Calculated properties

- a parallel bilayer of MgBr2 on SnSe2 sliding from AbC AbC to AbC BcA stacking, sites lettered from the bottom, anions in capitals, strained to a common lattice: LDA (remark: not checked against measurements; the LDA lacks long-range dispersion) interlayer binding energy (in AbC AbC stacking) 8.23 meV/Å²
- three-layer MoSe2/WSe2/MoSe2 vdW heterostack with stacking order AbA-BcB-AbA, sites labeled bottom to top, uppercase for anions and lowercase for cations, strained to the same lattice parameter: rev-vdW-DF2 (remark: not checked against measurements; sensitive to the choice of valence shells) interlayer binding energy (per interface) 22.37 meV/Å²
- GaS/Ga2S3 heterobilayer with polar α-In2Se3-type Ga2S3, 1×1 top layer, 1×1 polar bottom layer strained to fit, its intrinsic dipole pointing to GaS above its fourfold side: rev-vdW-DF2 (remark: not checked against measurements; this method probably binds layers somewhat too strongly) interlayer binding energy 15.99 meV/Å²
- a 4-layer stack of BN in Ab Ca Bc Cb stacking, sites lettered from the bottom, anions in capitals: rev-vdW-DF2 (remark: not checked against measurements; this method probably binds layers somewhat too strongly) interlayer binding energy (per interface) 21.10 meV/Å²
- monolayer H-MoTe2 on a polar monolayer of CuInP2S6, √3×√3 on 1×1 cells, rotated by 30°, the polar layer strained to fit, the polar layer's dipole towards H-MoTe2, which lies on its side with the Cu: rev-vdW-DF2 (remark: not checked against measurements; sensitive to the choice of valence shells) interlayer binding energy 21.36 meV/Å², interlayer spacing between the facing atomic planes 3.290 Å
- a bilayer of BiTeBr (Te-Bi-Br from the bottom) on BiTeBr (Br-Bi-Te from the bottom) sliding from AcB CbA to AcB AcB stacking, sites lettered from the bottom, anions in capitals: optB86b-vdW (remark: not checked against measurements; sensitive to the choice of valence shells) interlayer binding energy (in AcB AcB stacking) 19.99 meV/Å², sliding barrier (out of AcB AcB stacking) 35.77 meV per unit cell, sliding barrier per area (out of AcB AcB stacking) 2.270 meV/Å², sliding barrier (out of AcB CbA stacking) 15.11 meV per unit cell, peak interlayer shear stress (out of AcB AcB stacking) 448 MPa
- antiparallel bilayer of GaSe-type InTe sliding from AbbA BaaB to AbbA CbbC stacking, registry given bottom first, anions in caps: r²SCAN+rVV10 (remark: not checked against measurements) interlayer binding energy (in AbbA CbbC stacking) 14.12 meV/Å², sliding barrier (out of AbbA CbbC stacking) 22.12 meV per unit cell, sliding barrier per area (out of AbbA CbbC stacking) 1.383 meV/Å², sliding barrier (out of AbbA BaaB stacking) 21.56 meV per unit cell, peak interlayer shear stress (out of AbbA CbbC stacking) 294 MPa
- monolayer WS2 on a polar monolayer of CuInP2S6, 2×2 on 1×1 cells, the polar layer strained to fit, the polar layer's dipole towards WS2, which lies on its side with the Cu: rev-vdW-DF2 (remark: not checked against measurements; this method probably binds layers somewhat too strongly) interlayer binding energy 17.92 meV/Å²